Calculated properties

According to PBEsol, weberite-type La<sub>3</sub>TaO<sub>7</sub> (remark: doubtful) has a conduction-band effective mass of 1.58 m0.
According to r2SCAN, Ta3NbO6 (space group P-1) (+1.2% uniaxial strain along [100]) (remark: doubtful) has a conduction-band effective mass of 1.94 m0.
According to r2SCAN+rVV10, triclinic C<sub>9</sub>H<sub>5</sub>N (space group P-1, triclinic) (-1.5% biaxial strain parallel to (010)) has a conduction-band effective mass of 1.32 m0.
At the optB88-vdW level, triclinic C<sub>6</sub>H<sub>10</sub>Cl<sub>4</sub>N<sub>4</sub>Pt (space group P-1, triclinic) shows a conduction-band effective mass of 2.42 m0.